Simulation summary

According to r²SCAN shifted to the HSE06 gap, sodium lithium copper hydride (NaLi2CuH4) (I-42m) has a threshold energy for direct absorption of 1 per micrometer of 4.37 eV, a theoretical offset of the absorption onset above the band gap of 1.17 eV, a threshold energy for direct absorption of 10 per micrometer of 4.52 eV, an absorption coefficient at 589 nm from direct transitions of 0.00 per μm and an ideal solar cell efficiency for a 0.5 μm thick absorber with direct absorption only of 0.0 %.
According to r2SCAN, Ti2CuAs3 (P-4m2) has a mean imaginary part of the interband dielectric function from 800 to 2500 nm of 27.